compound; case; functional; remark; result
*HI → *H + *I on Mo(110), I precoverage 6.2 atoms/nm²; slab cell with a surface area of 1.12 nm²; harmonic transition-state theory on RPBE//rev-vdW-DF2; any barrier to entering the layer is left out; log10 of the probability of reaction per impinging gas molecule at 300 °C, provided the layer does not block it -8.6
unpassivated silicon (100) in the p(2×2) tilted-dimer structure; "C atom (bonded to H and 2 C, and to Si of the surface; one of 2 alike) of intact adsorbed aniline, θ = 0.85 nm⁻²"; PBEsol ΔSCF on r2SCAN+rVV10 geometries; -; C 1s core ionization energy (relative to the vacuum level of the surface with no adsorbate, calibrated using one experimental peak) 289.80 eV
interstitial oxygen at the asymmetric 35.4° Σ27 grain boundary (1 4̄ 1)/(1̄1 4̄ 5) in face-centred cubic copper; site ranked 12 of 91 by stability with a machine-learned interatomic potential (1 = most stable), 1.23 solute atoms/nm²; RPBE; "not checked against measurements; the solute changed the boundary's structure"; segregation energy relative to the most stable bulk Cu site (negative = bound) -0.82 eV
free-standing ZrO₂ slab (parent phase: polar orthorhombic Pca21, orientation: (101), cation layers: 8); 1 × (2 Cl in place of one O) on each side of the 37 Å² cell, polar c-axis, sides named by the as-cut polarization direction; r2SCAN+rVV10; "not checked against measurements; the film left that phase as it relaxed, and what it became depends on the search"; cation sublattice layer spacing L7–L8 (L1 at the positive face of the polarization P) 1.537 angstrom